Simulation summary

We ran hybrid DFT (HSE06) on a C atom (bonded to 1 H at 1.10 Å and 3 Si at 1.85 to 1.86 Å; bonded to the added H; 0.7 Å into the 4H-SiC from the interface) at a Si vacancy with added 2 H (charge -1; spin moment 1 μB; 2.1 Å into the 4H-SiC from the interface) in a stack of SiO2 on 4H-SiC(11-20) (remark: one small model of the interface) and found that its C IAO charge (ground state) is -1.10 e.